Computed values

Calculations on Sc_Al at the 180° domain wall parallel to (21-30) in hexagonal wurtzite AlN (an IDB* with a kink every 2½ cells, whose step moves those kinks, at +2% biaxial strain across the polar axis, charge 0, one defect per 82 Å² of wall) with PBEsol on r2SCAN+rVV10 geometries (remark: not checked against measurements) yield a defect–wall interaction energy, with attraction counted as positive of 0.130 eV and a defect energy offset between the two domains, magnitude of 0.000 eV.

Calculations on Al in place of Hf paired with a vacancy of O at the 180° domain wall on (010) in polar orthorhombic (Pca21) Hf0.5Zr0.5O2 (with the tetragonal pattern reversed and the polar layers in register, which is locally Pbca, cations ordered in planes that alternate along c, charge +1, defect at (0, 0, 0) and (-0.25, -0.25, 0.25) of the non-polar parent's cell, 3-fold O site, one defect per 53 Å² of wall) with r2SCAN on r2SCAN+rVV10 geometries (remark: not checked against measurements; uncorrected for its images' field, which can attract the wall) yield a defect–wall interaction energy, with attraction counted as positive of 0.039 eV and a defect energy offset between the two domains, magnitude of 0.001 eV.

With LDA on r2SCAN+rVV10 geometries, we obtain for Sc_Hf at the 180° domain wall on (100) in polar orthorhombic Hf0.5Zr0.5O2 (space group Pca2_1) (with the tetragonal pattern reversed and the polar layers in register, cations ordered in planes that alternate along c, charge -1, defect at (0, 0, 0) of the non-polar parent's cell, one defect per 51 Å² of wall) (remark: not checked against measurements; uncorrected for its images' field, which can attract the wall) a defect–wall interaction energy, with attraction counted as positive of 0.065 eV and a defect energy offset between the two domains, magnitude of 0.003 eV.